DFT results

## Sc3AlO [Pm-3m], (111) plane strained biaxially by +1.5%
MACE-MPA-0 (machine-learned potential) results
E_strain: 4.875 meV atom⁻¹
mean in-plane stress (negative in compression): 2.989 GPa

## Ru2Ge3 [R-3c], (10-10) plane strained biaxially by +1%
MACE-MPA-0 (machine-learned potential) results
E_strain: 2.204 meV atom⁻¹
mean in-plane stress (negative in compression): 2.096 GPa

## Hf2CoCu3Al2 [P3m1], -0.8% uniaxial strain along [11-20]
MACE-MPA-0 (machine-learned potential) results
E_strain: 0.542 meV atom⁻¹
uniaxial stress (tension positive): -1.435 GPa

## SrZrO3 [Pnma], -1.2% uniaxial strain along [100]
PBEsol results
E_strain: 1.293 meV atom⁻¹
uniaxial stress (tension positive): -2.521 GPa

## AgCdAlTe3 [Cm], +1.6% biaxial strain parallel to (001), zero out-of-plane strain
PET-MAD-S 1.6 (machine-learned potential) results
E_strain: 4.771 meV atom⁻¹
mean in-plane stress (negative in compression): 1.428 GPa

## Au2CdGeS4 [Pmn21], +0.8% biaxial strain in the (100) plane
PET-OMat-S (machine-learned potential) results
E_strain: 0.203 meV atom⁻¹
mean in-plane stress (negative in compression): 0.174 GPa

## NbCrMo2C2N2 [P-3m1], under uniaxial strain of +3% in the [11-20] direction, other dimensions fixed
PET-OMat-S (machine-learned potential) results
E_strain: 14.38 meV atom⁻¹
uniaxial stress (tension positive): 14.82 GPa

## TiCo [Pm-3m], +2% biaxial strain in the (110) plane
MEAM (force field) results
E_strain: 10.81 meV atom⁻¹
mean in-plane stress (negative in compression): 6.644 GPa

## TaCoNi2 [Amm2], +3% biaxial strain in the (001) plane, other dimensions held
CHGNet 0.3.0 (machine-learned potential) results
E_strain: 23.02 meV atom⁻¹
mean in-plane stress (negative in compression): 9.287 GPa

## L11 PtCu [R-3m], -1.5% uniaxial strain along [11-20]
EAM (force field) results
E_strain: 1.295 meV atom⁻¹
uniaxial stress (tension positive): -2.205 GPa

## CuV3O8 [C2/m], (010) plane strained biaxially by -1%
SevenNet-l3i5 (machine-learned potential) results
E_strain: 0.531 meV atom⁻¹
mean in-plane stress (negative in compression): -0.695 GPa

## La2NiGa10 [I4/mmm], (100) plane strained biaxially by +2%
r2SCAN results
remark: doubtful
E_strain: 4.495 meV atom⁻¹

## Zn4AlGaO7 [P63/mmc], (0001) plane strained biaxially by +1.5%
r2SCAN results
E_strain: 4.590 meV atom⁻¹
mean in-plane stress (negative in compression): 4.597 GPa

## Sn2Pb3Si3 [Amm2], (001) plane strained biaxially by -0.75%
r2SCAN results
E_strain: 0.795 meV atom⁻¹
mean in-plane stress (negative in compression): -0.556 GPa

## A15 niobium stannide [Pm-3n], (110) plane strained biaxially by -2%
r2SCAN results
E_strain: 6.636 meV atom⁻¹
mean in-plane stress (negative in compression): -4.335 GPa

## Sr3MoO6 [P21/c], (100) plane strained biaxially by +1%
PBEsol results
E_strain: 1.264 meV atom⁻¹
mean in-plane stress (negative in compression): 1.565 GPa